rev-vdW-DF2 gives SiH* on Ir(211) (simulation cell of 1.09 nm² in the surface plane) (remark: lies above a mixture of thinner and denser layers in rev-vdW-DF2) an electron work function at a surface coverage of 12.8 nm⁻² of 4.21 eV and an average net Bader charge on each adsorbate at 12.8 nm^-2 of 0.86 e.